Calculated properties

At the r²SCAN+rVV10 level, ordered AgIn0.5Al0.5Se2 in I-4 shows a volume of 25.9 Å³/atom.